uncovered (110) face of molybdenum, surface Mo atom (bonded to 10 Mo, and to Cl of the adsorbate; level with the adsorbate-free surface's top heavy atom; one of 4 alike) beside reacted BCl3 (split into BCl (on Mo) and 2 × Cl (on Mo)), adsorbate coverage of 0.89 per nm² by r2SCAN on r2SCAN+rVV10 geometries (remark: other products may be lower) => net Bader charge of the molybdenum atom in the ground state 0.13 e, Bader charge of Mo with the core hole (hole charge included) -0.30 e, spread of initial-state Mo 3d5/2 binding-energy shifts over like sites (maximum minus minimum) 0.09 eV